[RPBE//r2SCAN+rVV10] clean ruthenium (0001) surface, reaction CH3S* → CH3* + S* at a full inhibitor layer of methanethiol (bound by MeSH → CH3S* + ½ H2; 6.3 per nm²), A = 1.57 nm² per cell (remark: r2SCAN+rVV10 missed its lab check on layers' densities and losses): activation energy (E_act) = 0.70 eV
[B2GP-PLYP-D3(BJ)//ωB97X-D3(BJ)] gas-phase dissociative electron attachment e⁻ + SiHMeCl2 → SiHCl2 + CH3⁻ (remark: not checked against measurements): thermochemical onset at 0 K = 3.92 eV
[CCSD(T)//ωB97X-D3(BJ)] electron-attachment-induced fragmentation of vapor-phase IrHF₂ into IrF₂⁻ and neutral H (remark: not checked against measurements): thermochemical onset at 0 K = 0.04 eV
[RPBE on r2SCAN geometries] RuAl (Pm-3m), Co on Ru's site at the antiphase boundary on (110), with a shift of 1/2[1-11], after sliding sideways from the ideal structure (remark: not checked against measurements; the guest's magnetic state differs between sites; this method finds another magnetic state): E_seg at the site nearest the fault plane, negative for binding = 0.234 eV, segregation energy at the lowest-energy site near the fault (negative = bound) = -0.018 eV